BiAsSTe₂, freestanding sheet, lattice fixed to that of BiSbSTe₂; HSE06@PBE (remark: doubtful); ionization potential (IP): 5.7 eV